Calculated properties

MnLi2Br2Cl2 [Cmmm], 1/1 superlattice
functional: WC
energy of formation: -1.40 eV per atom

Al2ZnMg2 [P2/m]
functional: MS0
remark: doubtful: it relaxed to a cell whose proportions differ from the given one's by over 8%
density of states within about 0.4 eV of the Fermi level: 0.369 states/eV per atom

RuPdBaSiGe [C222], 1/1 superlattice
functional: rMS-RPBEl
volume: 21.3 Å³ per atom

TaCoMo [Imma], 1 + 1 superlattice
functional: MS-B86bl
density of states within about 0.4 eV of the Fermi level: 1.091 states/eV per atom

BaSrSb4 [Pm], 1 + 1 superlattice
functional: SCAN
density of states within about 0.4 eV of the Fermi level: 0.186 states/eV per atom

CaSrGe2O6 [P4/mmm], 1/1 superlattice
functional: AM05
mean electron mass: 0.17 electron masses

AuLiP2 [Cc]
functional: MACE-MPA-0 (machine-learned potential)
bulk modulus: 51 GPa

ScSe2 [P4/nmm]
functional: r2SCAN
density of states within about 0.4 eV of the Fermi level: 0.173 states/eV per atom

Cu3Zn3Au2 [Pmmm], 1/1 superlattice
functional: r2SCAN
mean distance from Zn to its 12 nearest neighbours: 2.704 Å

ZnCoFeSi [Pmma], 2/2 superlattice
functional: PBEsol
net moment: 0.10 μB per atom

AlCu2 [Pnma]
functional: PBEsol
density of states within about 0.4 eV of the Fermi level: 0.244 states/eV per atom

Zr2FeZn [P4/mmm]
functional: AM05
density of states within about 0.4 eV of the Fermi level: 0.761 states/eV per atom
spin polarisation near the Fermi level: 14.32 %
largest spin moment on one atom: 0.736 μB

MgCaSrH6 [P-3m1], 2/2 superlattice
functional: r2SCAN
volume: 11.2 Å³ per atom

Pt4V [I4/m]
functional: PBEsol+DMFT
largest lasting moment of a d shell in the paramagnet: 0.363 μB
largest instantaneous moment of a d shell: 1.922 μB
mass enhancement of the quasiparticles: 1.106

In2Au4BiSb [Amm2], 1 + 1 superlattice
functional: LDA
density of states within about 0.4 eV of the Fermi level: 0.392 states/eV per atom

Ag4CaBaGe4 [P4/nmm], 2/2 superlattice
functional: r2SCAN
energy of formation: -0.33 eV per atom